Crystal  Symmetry  Method  Result
NaBiVCl6  P-31c  r²SCAN+U+rVV10  NN V–Cl separation 2.50 Å; NN Bi–Cl separation 2.72 Å; NN Na–Cl separation 2.80 Å
stannite CCdTS  I-42m  r²SCAN  C11 92.9 GPa; C12 63.7 GPa; C13 60.9 GPa; C33 90.6 GPa; C44 34.4 GPa; C66 40.1 GPa
Li2CeSbSe4  I-4m2  r²SCAN  NN Li–Se separation 2.86 Å; NN Sb–Se separation 2.87 Å; NN Ce–Se separation 2.90 Å
NaEu(SO4)2  P21/m  r²SCAN shifted to the HSE06 gap  refractive index n for 589 nm light polarised nearly perpendicular to (010) 1.67; refractive index at 589 nm at 40° to the c axis 1.77; refractive index at 589 nm in a direction 47° from the a axis 1.88
copper antimony diselenide  R3m  r²SCAN+rVV10  EFG tensor eigenvalue V_zz for Cu 10.1 ×10²¹ V/m²; EFG asymmetry (Cu) 0.00; magnitude of e²qQ/h at the Cu site 53.5 MHz; highest Cu NQR frequency 26.7 MHz; EFG tensor eigenvalue V_zz for Sb 0.04 ×10²¹ V/m²; EFG asymmetry (Sb) 0.00
TlCoSbF6  P3  r²SCAN+U  NN Co–F separation 1.99 Å; NN Sb–F separation 2.05 Å; NN Tl–F separation 2.65 Å
CsRbNbCl6  P-31c  r²SCAN+rVV10  EFG tensor eigenvalue V_zz for Cs 6.28 ×10²¹ V/m²; EFG asymmetry (Cs) 0.18; magnitude of e²qQ/h at the Cs site 0.521 MHz; highest Cs NQR frequency 0.111 MHz; EFG tensor eigenvalue V_zz for Rb 2.55 ×10²¹ V/m²; EFG asymmetry (Rb) 0.10
Pd2InAl  P21  r²SCAN  theoretical E_gap 0.00 eV